Computed values

ordered W₀.₅Mo₀.₅Te₂ (Pmn2₁) by r²SCAN+D3(BJ) → electronic density of states near the Fermi level (within about 0.4 eV) 0.253 states/eV per atom
PtPdAuBi (F4̄3m), lead-for-bismuth substitution (Pb(Bi)), 1 in 8 by r²SCAN+SOC (remark: doubtful) → electronic density of states near the Fermi level (within about 0.4 eV) 0.411 states/eV per atom
MgAg₂SnSe₄ (I4̄2m) by GGA-PBEsol → arithmetic mean of the Voigt and Reuss shear moduli 12.73 GPa, Young's modulus (Voigt–Reuss–Hill average) 35.29 GPa, C11 59.99 GPa, C12 47.67 GPa
(100)-oriented Hf₂N₂Se surface (Immm), 3.6 Å film by r²SCAN → surface formation energy 1.3 J/m2